Simulation summary

[r2SCAN+rVV10] bare Ti(0001) slab, C atom (bonded to 6 Ti of the surface) of reacted Mo(CO)6 (split into C4MoO4 (on Ti), C (on Ti), O (on Ti) and CO (on Ti)), adsorbed at a surface density of 0.84 × 10¹⁴ per cm² (remark: other products may be lower): shortest C–Ti_surf bond distance = 2.03 Å, longest C–Ti bond length to the surface = 2.14 Å, vertical position with respect to the top non-H surface atom prior to adsorption = -1.2 Å